- H2O* + Cl* → HCl* + OH* on δ-Ni2Si(100) (Ni termination, b < a < c): rev-vdW-DF2 (remark: this method missed its lab check; a lower minimum lies just before the saddle; the top lies below the separated reactants or products) energy barrier measured from the isolated adsorbed reactants 0.67 eV
- otherwise clean silicon (001)-(2×1) surface, reaction SiH2* → Si* + H2(g) (elimination from an adsorbed fragment; the group's H leaves with one of its own H atoms) bridging the two atoms of one dimer (Si and Si), 2.36 nm² cell: transition-state theory on HSE06-D3(BJ)//r2SCAN+rVV10 (remark: not checked against measurements; a higher saddle may lie on the way) log₁₀ of the first-order rate constant for barrier crossing at 400 °C, in s⁻¹ 1.7, log₁₀ of the first-order rate constant for barrier crossing at 600 °C, in s⁻¹ 4.7, log₁₀ of the first-order rate constant for barrier crossing at 800 °C, in s⁻¹ 6.6, log₁₀ of the first-order rate constant for barrier crossing at 1000 °C, in s⁻¹ 7.9
- InGaZnO4 in the amorphous phase, Zn atom (bonded to 4 O; 3.81 Å from the defect) at an O vacancy (charge 0; the missing O was bonded to 2 In and 2 Zn; nearest metals In at 1.4 Å, Zn at 1.8 Å, In at 2.4 Å, Zn at 2.8 Å and In at 3.8 Å): LAK on r2SCAN geometries (remark: such values missed their lab check; a learned potential made the glass) ⁶⁷Zn NQCC (C_Q) 36.7 MHz
- isolated slab with 8 metal-atom layers built from bulk P42/nmc Hf0.5Zr0.5O2 in the (112) orientation, indexed on a 3.6 × 3.6 × 5.2 Å cell, Hf and Zr in alternate planes, with 5 H2O taken up on each face per 37 Å² cell: r2SCAN+rVV10 (remark: not checked against measurements; the film left that phase as it relaxed, and what it became depends on the search) slab energy in excess of the bulk crystal and free H2O at 0 K, divided by the total area of both surfaces -1.146 J m-2, formation energy relative to monoclinic P21/c bulk and gas-phase H2O at 0 K -233.1 meV per cation
- VCl → V + Cl (gas phase): r2SCAN-D4//ωB97X-D3(BJ) (remark: not checked against measurements; a ground state's spin is unsure) bond dissociation energy at 0 K 4.94 eV
- bare Mo(110) vs. methylated amorphous SiO2 standing in for SiOCH, σ(Si-CH3) = 2.8 nm⁻², σ(OH) = 1.4 nm⁻², initial uptake of MoCl5 after the inhibitor (dimethylamino)trimethylsilane (100 Pa; a full layer wherever it stays), precursor at 10 Pa: transition-state theory on optB88-vdW//r2SCAN+rVV10 (no better than guessing on published processes) (remark: r2SCAN+rVV10 missed its lab check on sticking probabilities; first steps on ideal surfaces, not a film's selectivity; one patch of a glass that a learned potential made; the slab may have a lower form; this approach missed its lab check on selectivity; uptake on Mo(110) may be too high) log10 uptake rate on Mo(110) minus log10 uptake rate on SiOCH at 250 °C 16.3, log10 uptake rate on Mo(110) minus log10 uptake rate on SiOCH at 400 °C 13.8, log10 uptake rate on Mo(110) minus log10 uptake rate on SiOCH at 550 °C 12.1
- Ru_Ti defect at a depth of 0.6 Å in Si/Ti-terminated C54-TiSi2(131), axes a < b < c: rev-vdW-DF2 (remark: this method missed its lab check on pure metals) substitutional formation energy E_form (Ru supplied by solid ruthenium, Ti removed to solid titanium) -0.20 eV, impurity segregation energy, E(this site) − E(same site type 4.6 Å deep) -0.57 eV
- a free-standing (100) film of 6 cation layers cut from polar orthorhombic (Pca21) Hf0.5Zr0.5O2, polar axis c, Hf and Zr in alternate planes, 1×2 cell, bare, doped with 1 Ge for Hf per 51 Å² cell, dopants in the second cation layer at the face with the lower vacuum level before doping: one-shot HSE06 on r2SCAN+rVV10 orbitals and geometries (remark: the same calculation in r2SCAN+rVV10 missed its lab check; includes the doped film's leaving its phase with the dopants in the middle) segregation energy from the film's middle (negative if favorable) -0.085 eV per Ge
- amorphous Al2O3 with 7.2 F atoms/nm², surface Al atom (bonded to F and 3 O; 1.6 Å below the adsorbate-free surface's top heavy atom) beside intact adsorbed aniline, coverage 0.90 per nm²: PBEsol ΔSCF on r2SCAN+rVV10 geometries (remark: its lab check passed, but had no case like this; one small patch, and a learned potential made the glass; the surface is metastable, as it has a lower form; a bond of the surface opens) Al 2p3/2 binding energy shift relative to the substrate peak -0.06 eV
- Ru(0001) with a quarter monolayer of atomic oxygen adsorbed at hcp hollows in a (2×2) arrangement, Cl atom (in ClP; bonded to P) of reacted PCl3 (split into ClP (on O and Ru) and 2 × Cl (on Ru)), coverage 0.99 per nm²: r2SCAN on r2SCAN+rVV10 geometries (remark: other products may be lower) Cl Bader charge (ground state) -0.56 e, QTAIM charge of Cl in the presence of the core hole, including the hole's charge 0.03 e, adsorbate's uptake of Bader electrons in response to core ionisation (overstates the charge transfer) 0.80
- dissociative (e,2e) reaction of gas-phase TiCl(NH3) leading to neutral Ti(NH3) and the Cl⁺ ion: B2GP-PLYP-D3(BJ)//ωB97X-D3(BJ) (remark: not checked against measurements; a ground state's spin is unsure) 0 K thermochemical threshold energy 17.65 eV
- cubic RuSi [Pm-3m], Al-for-Si substitution (Al_Si): PBEsol + defect scattering theory (remark: not checked against measurements; may not be converged with the cell's size) specific residual resistivity (dilute limit) 0.635 μΩ cm per at.%